* orthorhombic bismuth chloride [Pnma, orthorhombic]: r²SCAN electronic part of the relative permittivity (ε_el) 4.68
* KHg2ScTe4 [C2/m]: r²SCAN electronic part of the relative permittivity (ε_el) 8.86, wavenumber of the softest optical phonon 22 cm⁻¹, highest zone-centre phonon wavenumber with the longitudinal-optical (LO) correction 218 cm⁻¹, largest principal refractive index 3.34, maximum principal value of the scandium Born effective charge tensor 5.25 e
* rhombohedral cesium germanium iodide: r²SCAN electronic part of the relative permittivity (ε_el) 6.82
* Na2SiO3 [Cmc21]: r²SCAN electronic part of the relative permittivity (ε_el) 2.34
* elpasolite InNaRb2F6: HSE electronic part of the relative permittivity (ε_el) 2.02, lowest zone-center optical phonon frequency 27 cm⁻¹, highest zone-centre phonon wavenumber with the longitudinal-optical (LO) correction 507 cm⁻¹
* hexagonal rubidium magnesium bromide (RbMgBr3) [P63/mmc, hexagonal]: r²SCAN electronic part of the relative permittivity (ε_el) 2.93
* orthorhombic cesium copper hafnium sulfide (CsCuHfS3) [Cmcm, orthorhombic]: r²SCAN electronic part of the relative permittivity (ε_el) 6.36, lowest zone-center optical phonon frequency 46 cm⁻¹, highest zone-centre phonon wavenumber with the longitudinal-optical (LO) correction 346 cm⁻¹
* orthorhombic strontium lead titanium oxide (SrPbTi2O6) [Pmc21, orthorhombic]: r²SCAN electronic part of the relative permittivity (ε_el) 5.93, wavenumber of the softest optical phonon 32 cm⁻¹, highest zone-centre phonon wavenumber with the longitudinal-optical (LO) correction 827 cm⁻¹, largest principal refractive index 2.48, maximum principal value of the titanium Born effective charge tensor 6.60 e
* monoclinic MoLiO3F [C2/m, monoclinic]: HSE electronic part of the relative permittivity (ε_el) 3.06, lowest zone-center optical phonon frequency 71 cm⁻¹, highest zone-centre phonon wavenumber with the longitudinal-optical (LO) correction 1082 cm⁻¹
* LaSCl [P4/nmm]: r²SCAN electronic part of the relative permittivity (ε_el) 4.74
* tetragonal thallium tetrafluoroaluminate [I4/mcm, tetragonal]: r²SCAN electronic part of the relative permittivity (ε_el) 2.74, lowest zone-center optical phonon frequency -55 cm⁻¹, highest zone-centre phonon wavenumber with the longitudinal-optical (LO) correction 758 cm⁻¹
* orthorhombic CdNa2SiO4 [Pmn21, orthorhombic]: r²SCAN electronic part of the relative permittivity (ε_el) 2.78, lowest zone-center optical phonon frequency 64 cm⁻¹, highest zone-centre phonon wavenumber with the longitudinal-optical (LO) correction 967 cm⁻¹
* K2ZrF6 [C2/c]: r²SCAN electronic part of the relative permittivity (ε_el) 2.25, wavenumber of the softest optical phonon 61 cm⁻¹, highest zone-centre phonon wavenumber with the longitudinal-optical (LO) correction 565 cm⁻¹, largest principal refractive index 1.52, maximum principal value of the zirconium Born effective charge tensor 4.88 e
* trigonal Hf2SiO6 [P312, trigonal]: r²SCAN electronic part of the relative permittivity (ε_el) 4.20, lowest zone-center optical phonon frequency 105 cm⁻¹, highest zone-centre phonon wavenumber with the longitudinal-optical (LO) correction 809 cm⁻¹, mean wavenumber of the polar vibrational modes 222 cm⁻¹
* cubic perovskite cesium magnesium chloride: r²SCAN electronic part of the relative permittivity (ε_el) 2.86, lowest zone-center optical phonon frequency 86 cm⁻¹, highest zone-centre phonon wavenumber with the longitudinal-optical (LO) correction 301 cm⁻¹, mean wavenumber of the polar vibrational modes 135 cm⁻¹
* SbSeI [Pmn21]: r²SCAN electronic part of the relative permittivity (ε_el) 15.19
* tetragonal sodium aluminate [I-42d, tetragonal]: r²SCAN electronic part of the relative permittivity (ε_el) 2.52, lowest zone-center optical phonon frequency 145 cm⁻¹, highest zone-centre phonon wavenumber with the longitudinal-optical (LO) correction 918 cm⁻¹, mean wavenumber of the polar vibrational modes 203 cm⁻¹
* orthorhombic dithallium tritelluride [Pnma, orthorhombic]: r²SCAN electronic part of the relative permittivity (ε_el) 16.61, lowest zone-center optical phonon frequency 11 cm⁻¹, highest zone-centre phonon wavenumber with the longitudinal-optical (LO) correction 155 cm⁻¹
* orthorhombic thallium iodide: r²SCAN electronic part of the relative permittivity (ε_el) 5.94, lowest zone-center optical phonon frequency 21 cm⁻¹, highest zone-centre phonon wavenumber with the longitudinal-optical (LO) correction 90 cm⁻¹, mean wavenumber of the polar vibrational modes 45 cm⁻¹ [expt.: electronic permittivity 7.7 (square of refractive index, labelled sodium D line)]
* TlPbCl3 [Cmcm]: r²SCAN electronic part of the relative permittivity (ε_el) 4.25
* monoclinic lead yttrium bismuth selenide (PbYBiSe4) [P2/m, monoclinic]: r²SCAN electronic part of the relative permittivity (ε_el) 13.97
* monoclinic BiYO2Cl2 [P21/m, monoclinic]: r²SCAN electronic part of the relative permittivity (ε_el) 4.42
* hexagonal samarium indium oxide (SmInO3) [P63cm, hexagonal]: r²SCAN electronic part of the relative permittivity (ε_el) 4.15, lowest zone-center optical phonon frequency 66 cm⁻¹, highest zone-centre phonon wavenumber with the longitudinal-optical (LO) correction 642 cm⁻¹, mean wavenumber of the polar vibrational modes 272 cm⁻¹
* orthorhombic lutetium molybdate [Pbcn, orthorhombic]: r²SCAN electronic part of the relative permittivity (ε_el) 2.91, lowest zone-center optical phonon frequency 29 cm⁻¹, highest zone-centre phonon wavenumber with the longitudinal-optical (LO) correction 996 cm⁻¹
* LiF [Fm-3m]: r²SCAN electronic part of the relative permittivity (ε_el) 1.99, lowest zone-center optical phonon frequency 319 cm⁻¹, highest zone-centre phonon wavenumber with the longitudinal-optical (LO) correction 659 cm⁻¹, mean wavenumber of the polar vibrational modes 319 cm⁻¹ [expt.: electronic permittivity 1.92 (square of refractive index)]
* rhombohedral scandium gallium oxide (ScGaO3) [R3c, rhombohedral]: r²SCAN electronic part of the relative permittivity (ε_el) 4.27, lowest zone-center optical phonon frequency 175 cm⁻¹, highest zone-centre phonon wavenumber with the longitudinal-optical (LO) correction 718 cm⁻¹, mean wavenumber of the polar vibrational modes 314 cm⁻¹
* NaSeO2F [Cc]: r²SCAN electronic part of the relative permittivity (ε_el) 2.65, lowest zone-center optical phonon frequency 73 cm⁻¹, highest zone-centre phonon wavenumber with the longitudinal-optical (LO) correction 933 cm⁻¹, mean wavenumber of the polar vibrational modes 146 cm⁻¹
* tetragonal magnesium zinc telluride (Mg3ZnTe4) [I-42m, tetragonal]: r²SCAN electronic part of the relative permittivity (ε_el) 5.55, lowest zone-center optical phonon frequency 58 cm⁻¹, highest zone-centre phonon wavenumber with the longitudinal-optical (LO) correction 292 cm⁻¹, 1/ε_∞ − 1/ε_0 0.0557
* monoclinic TaO4Cl [P21, monoclinic]: GGA-PBEsol electronic part of the relative permittivity (ε_el) 4.64, lowest zone-center optical phonon frequency 43 cm⁻¹, highest zone-centre phonon wavenumber with the longitudinal-optical (LO) correction 933 cm⁻¹, total hyperbolic bandwidth 568 cm⁻¹, lowest polar phonon frequency 73 cm⁻¹
* monoclinic zinc phosphorus triselenide [C2/m, monoclinic]: r²SCAN electronic part of the relative permittivity (ε_el) 7.54
* monoclinic potassium lithium selenide (KLi3Se2) [C2/m, monoclinic]: GGA-PBEsol electronic part of the relative permittivity (ε_el) 4.19, lowest zone-center optical phonon frequency 48 cm⁻¹, highest zone-centre phonon wavenumber with the longitudinal-optical (LO) correction 511 cm⁻¹, total hyperbolic bandwidth 226 cm⁻¹
* orthorhombic rubidium gold telluride (RbAuTe) [Pmma, orthorhombic]: r²SCAN electronic part of the relative permittivity (ε_el) 5.77, lowest zone-center optical phonon frequency 36 cm⁻¹, highest zone-centre phonon wavenumber with the longitudinal-optical (LO) correction 204 cm⁻¹